DFT results

1. amorphous indium gallium oxide with an atomic In:Ga ratio of 1:1, Ga atom (bonded to 5 O at 1.85 to 2.18 Å), melt-quench model no. 2, without defects: r2SCAN with semicore states (remark: such values missed their lab check; a learned potential made the glass; the sign means little, as η is near 1) ⁷¹Ga quadrupole coupling C_Q (eQV_zz/h) -23.1 MHz
2. gaseous AlPh, name: phenylaluminium: ωB97M-V//ωB97X-D3(BJ) (remark: not checked against measurements) AEA 0.14 eV
3. amorphous SiO₂ with 4.1×10¹⁴ OH/cm², reaction O-H* + Ru(EtCp)(NC4H4) → O-Ru(EtCp)* + pyrrole (Ru(EtCp)(NC4H4) = (ethylcyclopentadienyl)(pyrrolyl)ruthenium) at a full inhibitor layer of bis(dimethylamino)dimethylsilane (bound by SiMe2(NMe2)2 + H* → SiC4H12N* + C2H7N; 2.1 per nm²), 1.45 nm² slab cell, gas phase at 10 Pa: transition-state theory on HSE06-D3(BJ)//r2SCAN+rVV10 (remark: not checked against measurements; one patch of a glass that a learned potential made; the slab has a lower form; with estimated vibrations) E_A (Arrhenius) for volatile product desorption at 250 °C 0.61 eV, base-10 logarithm of the product desorption rate constant in s⁻¹ at 250 °C 11.8
4. aqueous conversion of [TiF2(H2O)4]²⁺ (octahedral, singlet) to [TiF2(H2O)5]²⁺ (pentagonal bipyramidal, singlet), water gained or lost referenced to the liquid: ωB97M-V/SMD//B3LYP-D4 with 12 explicit outer waters and a learned potential's vibrations (remark: not checked against measurements; unsure by about 10 kJ/mol) standard Gibbs free energy change at 25 °C 5.0 kJ/mol
5. hydroxylated monoclinic ZrO2(-111), with 4.5 bridging OH per nm², reaction O-H* + Zr(NMe2)4 → O-Zr(NMe2)3* + HNMe2 (Zr(NMe2)4 = tetrakis(dimethylamido)zirconium) at a full inhibitor layer of (dimethylamino)trimethylsilane (bound by SiMe3(NMe2) + H* → SiC3H9* + C2H7N; 3.0 per nm²), 1.33 nm² cell: HSE06-D3(BJ)//r2SCAN+rVV10 (remark: not checked against measurements) reaction energy from the separated reactants to the adsorbed products 2.70 eV, reaction energy to the fully separated products, referenced to the separated reactants 1.33 eV
6. gaseous SeOF2⁺, doublet, cation of: difluorooxoselenium: ωB97X-D3(BJ) R_Se–O 1.705 Å, distance between the central Se atom and a coordinating F atom 1.661 Å, bond angle ∠(F–Se–F) 96 degrees, angle between the Se–F and Se–O bonds 100 degrees
7. unrelaxed (coherent) Si₀.₅Ge₀.₅(001)-(2×1) layer with the in-plane lattice of Si, −2.0% strain, H-terminated surface, reaction BH3(g) + H* → BH2* + H2(g) (exchange with a surface group; the two bonds swap partners) at a surface Si atom, in-plane supercell area 2.36 nm²: r2SCAN+rVV10 (remark: not checked against measurements; one random arrangement of the alloy; other bonds change too) activation energy referenced to an intermediate 0.72 eV, E_TS relative to separated reactants -0.12 eV, energy barrier of the reverse surface reaction, from adsorbed products 0.03 eV, energetic span δE, max(E_j − E_i) with state j after state i, desorption included 0.73 eV
8. HBr/hydroxylated α-Al₂O₃(0001), bridging OH density 15.3 nm⁻², 0.73 intact molecules per nm²: HSE06-D3//r2SCAN+rVV10 (remark: not checked against measurements; at best metastable, as a reacted form is lower in r2SCAN+rVV10) ΔE_ads (negative means binding) -0.42 eV
9. Al(N(CH3)2)I2 adsorbed on Al-terminated θ-CuAl2(001): rev-vdW-DF2 (remark: this method missed its lab check) binding energy to the surface (negative if bound) -2.42 eV, formation energy relative to Al(s), CH₄(g), NH₃(g), HI(g) and H₂(g) -2.74 eV
10. bare Ru(0001) versus amorphous Si2N2O with 1.7 NH2, 3.4 OH and 3.4 NH per nm², initial uptake of tricarbonyl(trimethylenemethane)ruthenium after the inhibitor (dimethylamino)trimethylsilane (100 Pa; a full layer wherever it stays), precursor gas at 10 Pa: transition-state theory on r2SCAN+rVV10 (no better than guessing on published processes) (remark: this method missed its lab check on sticking probabilities; first steps on ideal surfaces, not a film's selectivity; one patch of a glass that a learned potential made; the slab has a lower form; this approach missed its lab check on selectivity; uptake on Ru(0001) is rough; uptake on Si2N2O is rough) log10 of the Ru(0001)/Si₂N₂O uptake rate ratio at 150 °C 17.9, log10 of the Ru(0001)/Si₂N₂O uptake rate ratio at 250 °C 14.2, log10 of the Ru(0001)/Si₂N₂O uptake rate ratio at 350 °C 11.7
11. amorphous In-Ga-Zn oxide (In:Ga:Zn = 2:1:1), O atom (bonded to 2 In and 2 Zn; 2.86 Å from the defect) at an O vacancy holding one H (charge -1; as H on metal; the missing O was bonded to 1 In, 1 Ga and 2 Zn; nearest metals In at 1.8 Å, Zn at 2.0 Å, Zn at 2.3 Å, Ga at 2.7 Å and Ga at 3.5 Å): r²SCAN (remark: such values missed their lab check; a learned potential made the glass; it may ionize in a larger cell; metals trap two of the electrons, and in HSE06 such forms are almost never as stable as charge +1) ¹⁷O quadrupole coupling constant (C_Q) 2.33 MHz, electric-field-gradient (EFG) asymmetry η 0.67
12. initially bare MgO(100) surface at HCl coverage of 11.4 nm⁻², 1.41 nm² slab cell: rev-vdW-DF2//r2SCAN+rVV10 (remark: a rebuilt layer, which a real surface needn't reach) vacuum level offset between the modified and unmodified surfaces (modified minus unmodified), referenced to the bulk-like region of the slab 2.79 eV
13. SiI4 adsorbed on Ni/Si-terminated NiSi(111): detailed balance with unit sticking on r2SCAN+rVV10//rev-vdW-DF2 (remark: the same calculation in rev-vdW-DF2 missed its lab check on binding energies; some starts fell apart, so it may be short-lived) log10 of the desorption rate constant in s⁻¹ at 200 °C 8.7, log10 of the desorption rate constant in s⁻¹ at 300 °C 10.0, log10 of the desorption rate constant in s⁻¹ at 400 °C 11.0
14. one Pt atom on a free-standing 1H-TaS₂ sheet with an isolated Ta vacancy: r2SCAN+rVV10 on rev-vdW-DF2 geometries (remark: not checked against measurements; leaving the opening costs more; noisy, as this method makes the sheet falsely magnetic) penetration barrier through the sheet from the landing site 0.16 eV, E_b for penetration through the sheet, from the most stable site 0.32 eV
15. monoclinic HfO2 in P21/c, W on Hf's site, charge -2, spin 1, about C1 symmetry, nucleus: Hf with 7 O at 2.04 to 2.25 Å, 3.45 Å from the atom with the most spin: DD-PBE0 on HSE06 geometries (remark: hardly checked against measurements for such a metal; this charge is never the stable one; the isotropic part lacks core polarization) isotropic hyperfine coupling constant of ¹⁷⁷Hf 13.0 MHz, ¹⁷⁷Hf anisotropic hyperfine parameter b (A∥ = a + 2b) 0.28 MHz
16. amorphous InGaZnO₄ with 6.9×10¹⁴ OH/cm², reaction HfCl4 → HfCl3* + Cl*, 1.16 nm² slab cell, gas phase at 10 Pa: transition-state theory on optB88-vdW//r2SCAN+rVV10 (remark: r2SCAN+rVV10 missed its lab check on sticking probabilities; a lower path may exist; an unconfirmed saddle; one patch of a glass that a learned potential made; other bonds change too; the slab has a lower form; with estimated vibrations) decadic logarithm of the reverse reaction rate constant, k in s⁻¹, at 250 °C 0.0
17. initially bare Ge(100), with buckled dimers (p(2×2)), after adsorbing 12.5 F per nm², removal of one surface atom as GeF4(g), 1.28 nm² cell: RPBE//r2SCAN+rVV10 (remark: not checked against measurements; a rebuilt layer, which a real surface needn't reach; an upper bound) energy required for removal at the least strongly held site found, any ligands being taken from the surface 0.15 eV
18. pristine TiN(100), reaction C5H4N* + H2 → pyridine + H* at a full inhibitor layer of pyridine (bound by pyridine → C5H4N* + ½ H2; 4.5 per nm²), 1.78 nm² slab cell, gas phase at 10 Pa: transition-state theory on optB88-vdW//r2SCAN+rVV10 (remark: r2SCAN+rVV10 missed its lab check on layers' densities and losses) Arrhenius activation energy referenced to the adsorbed state at 250 °C 0.59 eV, log10(k/s⁻¹) from the adsorbed state at 250 °C 6.5, decadic logarithm of the reverse reaction rate constant, k in s⁻¹, at 250 °C 4.8, E_A (Arrhenius) for volatile product desorption at 250 °C 1.18 eV, base-10 logarithm of the product desorption rate constant in s⁻¹ at 250 °C 6.2, log10 of the reactive uptake coefficient at 250 °C -7.9
19. conversion of adsorbed CCHCHO and adsorbed oxygen into adsorbed CCHCO and adsorbed OH on Ir(111): r2SCAN+rVV10//rev-vdW-DF2 (remark: the same calculation in rev-vdW-DF2 missed its lab check) reaction barrier referenced to the separately adsorbed reactants 2.11 eV
20. amorphous 5:1:6 indium-gallium-zinc oxide, In atom (bonded to 5 O; 3.02 Å from the defect) at interstitial H (charge -1; as a hydroxyl; nearest metals Zn at 2.4 Å, Ga at 2.5 Å, Zn at 2.6 Å, In at 2.8 Å and In at 3.0 Å): r²SCAN (remark: not checked against measurements; a learned potential made the glass; it may ionize in a larger cell; metals trap two of the electrons, and in HSE06 such forms are almost never as stable as charge +1; without the cell's charged background, about 0.2 eV higher per unit of positive charge; with the core hole its sign may differ) In 1s XPS binding energy shift (initial-state approximation) referenced to the mean of all In sites in the defect-free film 0.13 eV, initial-state ΔBE(In 1s) vs. the same atom without the defect 0.16 eV
21. the gas-phase protolysis Al(C2H5)3 + HCl → Al(C2H5)2Cl + C2H6: PW6B95-D3(BJ)//ωB97X-D3(BJ) (remark: the same calculation in ωB97M-V missed its lab check on activation energies) activation enthalpy at 298 K relative to the separated reactants on the singlet surface -12.4 kJ/mol
22. gaseous [LiCl]2, name: lithium chloride dimer: ωB97M-V without VV10//ωB97X-D3(BJ) (remark: not checked against measurements) mean electronic polarisability at zero frequency 7.06 Å^3
23. amorphous 1:3:6 indium-gallium-zinc oxide, O atom (bonded to 1 Ga and 3 Zn; 2.61 Å from the defect) at interstitial H (charge -1; as H on metal; nearest metals Zn at 1.6 Å, Zn at 1.7 Å, Ga at 2.3 Å, Zn at 2.8 Å and In at 3.1 Å): LAK on r2SCAN geometries (remark: such values missed their lab check; a learned potential made the glass; usually not the lowest form at this charge) ¹⁷O quadrupole coupling constant (C_Q) 2.88 MHz
24. amorphous gallium zinc oxide with an atomic Ga:Zn ratio of 2:1, O atom (bonded to 2 Ga and 2 Zn; 3.80 Å from the defect) at an O vacancy (charge 0; the missing O was bonded to 2 Ga and 2 Zn; nearest metals Ga at 1.4 Å, Ga at 1.6 Å, Zn at 2.1 Å, Zn at 2.6 Å and Ga at 3.4 Å): HSE06 on r2SCAN geometries (remark: such values missed their lab check; a learned potential made the glass; the sign means little, as η is near 1) ¹⁷O quadrupole coupling constant (C_Q) 2.38 MHz